DFT results

LaSiGeTaO8 (space group I-4m2, tetragonal) | MACE-MPA-0+D3(BJ) (machine-learned potential) | ΔE_f -2.8 eV atom⁻¹
rutile SnO2, (001) slab, 8.1 Å thick film | r2SCAN+rVV10 | electron affinity (EA) 5.9 eV [measured: SnO2 (P42/mnm): electron affinity = 4.3 eV]
C15 TiCo2 (space group Fd-3m), Mn substituting for Ti, 1 in 8 | PBEsol | unit cell dimension a 6.531 angstrom | avg. dopant–NN distance (16 neighbors) 2.717 angstrom | volume change per atom -0.684 %
CdMg3O4 (space group Amm2, orthorhombic), Ag dopant on a Cd site (Ag_Cd), on 1 of 4 sublattice sites | PBEsol | unit cell dimension a 3.295 angstrom | cell parameter along the b axis 7.920 angstrom | cell length c 8.245 angstrom | avg. dopant–NN distance (4 neighbors) 2.185 angstrom | volume change per atom -0.435 %